Cu₂Al₃ (space group #164), exchange of a host Al atom with a neighboring Al vacancy, Al(1a) → Al(2d) jump, d = 2.94 Å, fractional displacement (0.33, 0.67, 0.35); RPBE (remark: not checked against measurements); migration barrier: 0.34 eV; reverse migration barrier: 0.60 eV
W, W-vacancy-assisted migration of W-site Zn, path: the lowest for long-range travel; r2SCAN meta-GGA; diffusion barrier: 2.07 eV
gas-phase dissociative electron attachment e⁻ + HfF4(PMe3) → HfF4⁻ + PMe3; PBE0-D3(BJ)//ωB97X-D3(BJ) (remark: not checked against measurements); Eth (thermochemical, 0 K): 0.54 eV
gaseous RuCl2(NH2)⁺, triplet, cation of: amidodichlororuthenium; B2GP-PLYP-D3(BJ)//ωB97X-D3(BJ) (remark: the singlet is spin-contaminated, so the true gap is probably about twice this; spin-contaminated); electronic energy of the singlet state with respect to the triplet state: 0.00 eV
B3-type AlN with cation-site occupancies of 25% Mg and 25% Hf, σ = 0, single SQS configuration, Al₂₄Mg₁₂Hf₁₂N₄₈; r2SCAN+rVV10; Al effective coordination number: 3.9; average bond length lav of Al: 1.910 Å; Hf effective coordination number: 4.0; average bond length lav of Hf: 2.041 Å; Mg effective coordination number: 3.9; average bond length lav of Mg: 2.077 Å
hydroxylated monoclinic HfO2(-111), with 2.3 terminal OH and 2.3 bridging OH per nm², C atom (bonded to H, N and C, and to Hf of the surface) of intact adsorbed pyrrole, coverage 0.76 per nm²; r2SCAN on r2SCAN+rVV10 geometries; ground-state q_Bader(C): 0.12 e; final-state Bader charge of C, including the core-hole charge: -0.85 e; number of electrons gained by the adsorbate on core-hole formation from Bader analysis, which overestimates the charge transfer: 0.15
single F-for-O substitution in an amorphous oxide with cation composition In:Ga:Zn = 1:4:1, O site, d(Ga–O) = 1.88, 1.89, 2.00 Å in the defect-free cell; HISS (remark: a learned potential made the glass; not checked against measurements; one site in one model; may include the glass's own relaxation; the ion has left its site, so it's more like an interstitial near a neutral vacancy; includes a lasting rearrangement of the glass); (+/-) transition level below the conduction band: -0.06 eV
amorphous In-Zn oxide (In:Zn = 1:3), O atom (bonded to 1 In and 3 Zn; 3.04 Å from the defect) at interstitial H (charge -1; as a hydroxyl; nearest metals Zn at 2.2 Å, Zn at 2.4 Å, Zn at 2.4 Å, Zn at 2.4 Å and Zn at 2.4 Å); r2SCAN meta-GGA (remark: such values missed their lab check; a learned potential made the glass; it may ionize in a larger cell; metals trap two of the electrons, and in HSE06 such forms are almost never as stable as charge +1); ¹⁷O quadrupole coupling C_Q (eQV_zz/h): 1.55 MHz; asymmetry parameter of the nuclear quadrupole interaction: 0.47
amorphous oxide with a metal composition of In:Ga:Zn = 10:1:1, O atom (neighbours In at 2.14 Å (which has 5 O), In at 2.17 Å (5 O), In at 2.22 Å (5 O), In at 2.31 Å (6 O); 2.76 Å from the defect) at an O vacancy holding one H (charge +1; as H on metal; the missing O was bonded to 2 In and 1 Ga; nearest metals Ga at 2.0 Å, In at 2.4 Å, In at 2.7 Å, In at 3.1 Å and In at 3.3 Å); LAK ΔSCF on r2SCAN geometries (remark: not checked against measurements; a learned potential made the glass; without the cell's charged background, about 0.2 eV higher per unit of positive charge); oxygen 1s core-level binding energy minus its mean value in the film without defects: 0.24 eV
reaction MoO2Br2(g) + 5/3 Si3H8(g) → MoSi2(s) + SiBr2(g) + 2 SiO(g) + 20/3 H2(g); CCSD(T) with measured sublimation enthalpies and rev-vdW-DF2's formation energy of the solid; enthalpy of reaction at 298 K: -0.42 eV
α-Al₂O₃ (space group #167), Bi substitutional on Al, neutral charge state, defect density 1×10²⁰ cm⁻³; r2SCAN + T-matrix and Boltzmann transport (remark: this method missed its lab check); mean phonon scattering rate at 2 THz due solely to defect-induced IFC changes: 0.72 ns⁻¹; mean phonon scattering rate at 3 THz due solely to defect-induced IFC changes: 3.9 ns⁻¹; mean phonon scattering rate at 4 THz due solely to defect-induced IFC changes: 14 ns⁻¹; mean phonon scattering rate at 6 THz due solely to defect-induced IFC changes: 150 ns⁻¹; mean phonon scattering rate at 8 THz due solely to defect-induced IFC changes: 180 ns⁻¹; mean phonon scattering rate at 12 THz due solely to defect-induced IFC changes: 200 ns⁻¹
gaseous n-Si4H10, name: tetrasilane; ωB97M-V//ωB97X-D3(BJ); Si(3p) character of the attached electron's orbital at the anion's equilibrium geometry: 59 %; Si(3s) character of the attached electron's orbital at the anion's equilibrium geometry: 26 %; H(1s) character of the attached electron's orbital at the anion's equilibrium geometry: 9 %; excess-electron orbital weight outside the occupied free-atom shells (relaxed anion): 6 %; rms radius of the anion orbital holding the extra electron after geometry relaxation: 3.0 Å